Simulation summary

formula, method, remark, "energy change for attachment to the step from the lower terrace, relative to the terrace site [eV]"
lone Ir adatom at a square-microfaceted A step on Al(111), RPBE, "the adatom is metastable, as it's lower once it enters or rearranges the surface", -1.354
lone Sn adatom at a square-microfaceted A step on Cu(111), r2SCAN+rVV10, -, -0.908
lone Nb adatom at a square-microfaceted A step on Pt(111), r2SCAN+rVV10, "the adatom is metastable, as it's lower once it enters or rearranges the surface; the slab's magnetism may be an artefact", -1.619
isolated Mo adatom at the B-type step (triangular microfacet) on Ag(111), r2SCAN+rVV10, "the adatom is metastable, as it's lower once it enters or rearranges the surface", -0.678